Computed values

Fe6Co5Ni [Cmmm] was studied in CHGNet 0.3.0 (machine-learned potential) (remark: doubtful: it relaxed to a cell whose proportions differ from the given one's by over 8%), where its volume equals 11.4 Å³ per atom.
Zr2InSe3 [P-3m1] was studied in PET-OMat-S (machine-learned potential), where its elastic constant C11 equals 79.89 GPa, its elastic constant C12 equals 22.66 GPa, its elastic constant C13 equals 23.49 GPa, its elastic constant C33 equals 29.00 GPa and its elastic constant C44 equals -0.40 GPa.
Within r²SCAN, Bi2ScAlO6 [P4/mmm] is found to have a volume of 12.0 Å³ per atom.
PbHfO2S [Pmm2] (at a pressure of 12 GPa) was studied in MACE-MPA-0 (machine-learned potential), where its volume equals 16.2 Å³ per atom.
WMoSe4 [P-6m2] was studied in PBE+D3(BJ), where its lowest optical phonon at the zone centre (negative if imaginary) equals 28.48 cm⁻¹.
Within PBEsol, TiTaCN [Cm] is found to have a volume of 10.2 Å³ per atom.
Within PBE, GaAl3O6 [R-3] (R-3 order with 12% unlike pairs) (remark: doubtful: it includes the strain energy of another functional's geometry) is found to have an energy of formation of -2.64 eV per atom.
LiCaMg2 [P4/mmm] (ε_biax = +2.4% in the (001) plane) was studied in MACE-MPA-0 (machine-learned potential), where its volume equals 26.3 Å³ per atom.
ordered Ga0.5Al0.5N [R-3m] (ε_biax = -2% in the (0001) plane) was studied in LDA, where its energy relative to the unstrained cell equals 16.67 meV/atom and its mean in-plane stress, positive in tension equals -15.16 GPa.
Within PBE+D3(BJ), CuSe [P4/nmm] (+2.4% biaxial strain in the (001) plane, other dimensions held) is found to have a density of states within about 0.2 eV of the Fermi level of 0.731 states/eV per atom, an energy relative to the unstrained cell of 6.519 meV/atom and a mean in-plane stress, positive in tension of 2.454 GPa.
Within PBE+D3(BJ), VSnSe4 [P3m1] (-3% biaxial strain in the (0001) plane, other dimensions held) is found to have a mean distance to the nearest neighbour of 2.583 Å, a shortest distance from Se to its first shell of neighbours of 2.512 Å and a longest distance from Se to its first shell of neighbours of 2.655 Å.
Within PBE, ordered PbZr0.5Hf0.5O3 [P4mm] (ε_biax = +0.5% in the (001) plane) is found to have a calculated band gap of 2.23 eV.
Within PBEsol, a 2D form of As2Se3 (in-plane εxx = εyy = +2.4%) is found to have an electron affinity of 3.79 eV.
ordered ScTa0.5Nb0.5Se3 [R3] (+3% (0001) biaxial strain, out-of-plane dimension fixed) was studied in PBE, where its mean distance to the nearest neighbour equals 2.675 Å, its shortest distance from Ta to its first shell of neighbours equals 2.649 Å and its longest distance from Ta to its first shell of neighbours equals 2.680 Å.
Within HSEsol, Hg2NBr [R3m] (at a pressure of 2 GPa) is found to have a calculated band gap of 0.00 eV.
BaPCl [I4mm] (on the lattice of CaPCl) was studied in optB88-vdW, where its calculated band gap equals 0.00 eV.
Within PBEsol, Ba2Si [Fm-3m] is found to have a lattice constant a of 7.832 Å, a density of 4.185 g/cm³, a mean distance to the nearest neighbour of 3.391 Å, a shortest distance from Ba to its first shell of neighbours of 3.391 Å and a longest distance from Ba to its first shell of neighbours of 3.391 Å.
ordered Sn0.5Ge0.5N [Ima2] (ε_biax = -0.75% in the (001) plane) was studied in r²SCAN, where its mean electron mass equals 0.27 electron masses.
HfO2 [P42/nmc] was studied in PBE0, where its calculated smallest direct gap equals 7.202 eV. In the lab, HfO2 (phase not stated) shows a smallest direct gap of 5.9 eV.
ordered Zr0.5Ti0.5S0.5Se1.5 [P3m1] (at a pressure of 3 GPa) was studied in PBE, where its density of states within about 0.2 eV of the Fermi level equals 0.230 states/eV per atom.
Within PBE, HgSn3S4 [R-3m] is found to have a volume of 24.1 Å³ per atom.
Within SevenNet-0 (machine-learned potential), Li2Cu4BiAsO8 [P4mm] is found to have a shear modulus (Hill average) of 16.85 GPa, a Young's modulus (Hill average) of 45.98 GPa, an elastic constant C11 of 77.21 GPa, an elastic constant C12 of 65.89 GPa, an elastic constant C13 of 44.72 GPa and an elastic constant C33 of 60.60 GPa.
Within revPBE+U, KEuPd5Ag5 [Cmm2] (remark: doubtful) is found to have a density of states within about 0.4 eV of the Fermi level of 0.366 states/eV per atom and a spin polarisation near the Fermi level of 2.77 %.
BaSnO2S [P4/mmm] was studied in MACE-MPA-0 (machine-learned potential), where its lowest optical phonon at the zone centre (negative if imaginary) equals -141.6 cm⁻¹.